With GW (G0W0@r2SCAN), we obtain for AgHgSI [Pmma] a calculated bandgap of 2.3 eV.
Calculations on Sr2Pt6Si [C2/m] with PBEsol yield an elastic Debye temperature θ$_{D}$ of 253.1 K.
With HSE06, we obtain for Al$_{4}$N$_{2}$PAs [Cm] (remark: doubtful: it includes the strain energy of another functional's geometry) an enthalpy of formation of -0.7 eV/atom.
With LDA+SOC, we obtain for MnRh$_{2}$Ga [Fm-3m] a magnetic moment per atom of 1.0 μ_B/atom.
Calculations on Rb$_{3}$ErV$_{2}$O$_{8}$ [P-3m1] (+1.2% biaxial strain in the (11-20) plane) with PBEsol (remark: not the ground state) yield a volume of 17 Å^3/atom.
With optPBE-vdW, we obtain for Sc$_{4}$IrCo [P4/mmm] an enthalpy of formation of -0.5 eV/atom.
Calculations on Pt$_{3}$Ag$_{5}$ [P4/mmm] with PET-MAD-S 1.6 (machine-learned potential) yield a volume of 17 Å^3/atom.
With HSE06, we obtain for NiAuSb$_{4}$ [P4/mmm] a calculated bandgap of 0.0 eV.
With PBEsol, we obtain for Gd$_{4}$Fe$_{3}$ReSi$_{4}$ [I-42m] a magnetic moment per atom of 2.5 μ_B/atom.
With PBEsol, we obtain for TaNb7 [Immm] (on the lattice of TaMo7) an electronic DOS in a window of about ±0.2 eV centered on the Fermi energy of 1.301 states/eV per atom.
Calculations on Ag$_{2}$TeCl$_{6}$ [R3] (R3 order with 33% unlike pairs) with PET-OMAD-S+D3(BJ) (machine-learned potential) yield an enthalpy of formation of -0.5 eV/atom.
With HSE06, we obtain for ordered Rb$_{0.5}$K$_{0.5}$CO [Cmcm] (+3% uniaxial strain along [010]) a length of lattice vector a of 5.744 angstrom, a b of 13.35 angstrom, a lattice parameter c of 5.729 angstrom, a crystallographic density D$_{x}$ of 2.729 g/cm³, an average nearest-neighbor distance ⟨d$_{NN}$⟩ of 1.778 angstrom and a minimum first-shell distance around O of 1.300 angstrom.
With PBEsol, we obtain for Na$_{3}$CrBr$_{6}$ [P-31c] a magnetic moment per atom of 0.3 μ_B/atom.
With HSE06, we obtain for ordered Cs$_{0.5}$K$_{0.5}$TiO$_{6}$I [C2] (+0.8% biaxial strain in the (001) plane) a d$_{max}$ from K to its first coordination shell of 2.995 angstrom and a strain component in the direction normal to (001) of -0.867 %.
Calculations on TiSn$_{3}$S$_{4}$Se$_{4}$ [Pm] (-1.5% uniaxial strain along [010]) with rev-vdW-DF2 yield a volume of 24 Å^3/atom.
Calculations on LaCuSn$_{2}$ [Cmcm] with r²SCAN yield an electronic DOS in a window of about ±0.2 eV centered on the Fermi energy of 0.268 states/eV per atom.
With MS0, we obtain for C$_{5}$H$_{12}$N$_{2}$S [P2$_{1}$/c] (at 2 GPa) a calculated bandgap of 4.4 eV.
With r²SCAN, we obtain for Cs$_{3}$TaSeTe$_{3}$ [R3m] a C44 of 4.87 GPa.
With PBEsol, we obtain for BaPrAlO$_{4}$ [Fmm2] a volume of 13 Å^3/atom.
Calculations on TaTiCo$_{3}$Cu [R3m] (+2.4% uniaxial strain along [0001], other dimensions held) with MS-B86bl yield an electronic DOS in a window of about ±0.2 eV centered on the Fermi energy of 1.175 states/eV per atom.
Calculations on SnCd$_{5}$Se$_{3}$TeS$_{2}$ [Cm] (on the lattice of SnGe5Se3TeS2) with PBEsol yield an average nearest-neighbor distance ⟨d$_{NN}$⟩ of 2.759 angstrom and a ⟨d⟩ from the Cd site to its 6 NNs of 2.820 angstrom.
Calculations on CdSn$_{4}$Se$_{5}$ [I4/m] with PBEsol yield an enthalpy of formation of -0.4 eV/atom.
Calculations on Mg$_{3}$Cu$_{3}$P$_{4}$ [P-43m] with PET-OMat-S (machine-learned potential) (remark: without LO-TO splitting) yield a highest phonon wavenumber at q = 0 (without LO–TO splitting) of 351 cm-1.
With HSE06, we obtain for CsBrF$_{6}$ [R-3m] (on the lattice of CsClF6) a calculated direct band gap of 5.347 eV and a 50th-percentile optical transition energy of 9.528 eV.
Calculations on TiGaO$_{3}$ [R3c] with r²SCAN yield a volume of 10 Å^3/atom.
Calculations on HfFeCd$_{4}$ [F-43m] with PBEsol (remark: not the ground state) yield a crystallographic density D$_{x}$ of 9.914 g/cm³, an average nearest-neighbor distance ⟨d$_{NN}$⟩ of 2.879 angstrom, a length of lattice vector a of 7.710 angstrom and a ⟨d⟩ from the Cd site to its 6 NNs of 2.726 angstrom.
With PBEsol+DMFT, we obtain for CsCuBr$_{2}$I [I4/mmm] (on the lattice of CsAgBr2I) a largest paramagnetic-state d-shell local moment at long times of 0.012 μB and a largest instantaneous d-shell moment m$_{inst}$ of 0.422 μB.
With PBEsol, we obtain for PdInSn$_{4}$ [P4/mmm] an electronic DOS in a window of about ±0.2 eV centered on the Fermi energy of 0.432 states/eV per atom, a C11 of 86.91 GPa, a C12 of 56.59 GPa, a C13 of 50.04 GPa, a C33 of 85.45 GPa and a C44 of -6.98 GPa.
With PBEsol, we obtain for SrYMg$_{4}$Pt$_{2}$ [Amm2] (+1% uniaxial strain along [100]) an electronic DOS in a window of about ±0.2 eV centered on the Fermi energy of 0.566 states/eV per atom, a total energy per atom referenced to zero strain of 0.419 meV per atom and a σ (uniaxial, tension positive) of 0.584 GPa.
With r²SCAN, we obtain for Ti$_{3}$SbO$_{2}$ [P-3m1] (at 9 GPa) a calculated bandgap of 0.0 eV.
Calculations on LaMnSbO$_{6}$ [P312] (at 9 GPa) with PET-OMat-S (machine-learned potential) yield a volume of 13 Å^3/atom.
Calculations on Ag$_{3}$SO$_{4}$F [P-43m] with PBEsol yield a volume of 14 Å^3/atom.